DFT results

crystal	symmetry	case	functional	remark	result
hexagonal titanium arsenide	P6_3/mmc	[1-100] axis strained by -1.5%, remaining dimensions unchanged	DFT-PBEsol	-	average DOS within approximately ±0.2 eV of the Fermi level 0.447 states/eV per atom
TiTaCN	R3m	-	DFT-r2SCAN	-	average DOS within approximately ±0.2 eV of the Fermi level 0.326 states/eV per atom; average vF 6.724 10⁵ m/s
orthorhombic PtSi2C2Sn	Imm2	-	DFT-PBE	doubtful	average DOS within approximately ±0.2 eV of the Fermi level 0.185 states/eV per atom
β-strontium disilicide	I4_1/amd	[001] axis strained by +2.4%, remaining dimensions unchanged	DFT-PBE	-	average DOS within approximately ±0.2 eV of the Fermi level 0.312 states/eV per atom; E_strain 5.486 meV atom⁻¹; stress along the uniaxial loading direction (positive for tension) 3.185 GPa
cubic tungsten	Fm-3m	-	rSCAN	-	average DOS within approximately ±0.2 eV of the Fermi level 1.269 states/eV per atom; average vF 4.878 10⁵ m/s
rock-salt scandium mononitride	-	-	WC	-	average DOS within approximately ±0.2 eV of the Fermi level 0.027 states/eV per atom
monoclinic intermetallic W3Mo2	C2/m	shear strain of +1.5% between the [001] and [010] directions	DFT-PBE	-	average DOS within approximately ±0.2 eV of the Fermi level 0.520 states/eV per atom
hexagonal NbWS4 (niobium tungsten sulfide)	P-6m2	shear strain of +2.25% between the [1-100] and [11-20] directions	GFN1-xTB (tight binding)	-	average DOS within approximately ±0.2 eV of the Fermi level 0.737 states/eV per atom; E_strain 1.469 meV atom⁻¹; shear component of the stress tensor 1.277 GPa
hexagonal YAg3Si2 (yttrium silver silicide)	P6/mmm	-	DFT (LDA)	-	average DOS within approximately ±0.2 eV of the Fermi level 0.406 states/eV per atom
cubic intermetallic MoRu2Al	Fm-3m	under 9 GPa pressure	DFT-PBE	-	average DOS within approximately ±0.2 eV of the Fermi level 0.821 states/eV per atom; average vF 2.692 10⁵ m/s
monoclinic TiWN (titanium tungsten nitride)	Cm	(001) biaxial strain, ε∥ = -2.25%, ε⊥ = 0	DFT-r2SCAN	-	average DOS within approximately ±0.2 eV of the Fermi level 0.318 states/eV per atom; E_strain 27.17 meV atom⁻¹; average in-plane stress (σxx + σyy)/2 (tensile > 0) -16.60 GPa
orthorhombic intermetallic Mn2PtNi5	Pmmm	-	SCAN	-	average DOS within approximately ±0.2 eV of the Fermi level 0.500 states/eV per atom; spin polarisation near the Fermi level -3.93 %; largest on-site spin moment 3.634 μB
LuInN2	P4/mmm	on the lattice of LaInN2	DFT-PBEsol	-	average DOS within approximately ±0.2 eV of the Fermi level 0.190 states/eV per atom; average vF 2.592 10⁵ m/s
inverse Heusler NiFe2Si	-	-	MS2	-	average DOS within approximately ±0.2 eV of the Fermi level 0.520 states/eV per atom; average vF 4.430 10⁵ m/s; spin polarisation near the Fermi level -23.07 %; largest on-site spin moment 2.643 μB
Hf2TaS5Se	Cm	+1.5% biaxial strain in the (001) plane	DFT (LDA)	-	average DOS within approximately ±0.2 eV of the Fermi level 0.310 states/eV per atom
rhombohedral GeVCSn	R3m	under 8 GPa pressure	rev-vdW-DF2	doubtful: the average over energy may be far from the value at the Fermi level itself, and can even change the other way	average DOS within approximately ±0.2 eV of the Fermi level 0.561 states/eV per atom